{"compound": "AlBPSb", "space_group": "P3m1", "method": "PBEsol+SOC", "m_e* [m_0]": 0.26}
{"compound": "HfZr3N4", "space_group": "P-6m2, hexagonal", "method": "PET-MAD-S 1.6 (machine-learned potential)", "formation energy per atom [eV per atom]": -1.96}